At the PBEsol level, tungsten triselenide in P6/mmm shows a bulk modulus of 62 GPa.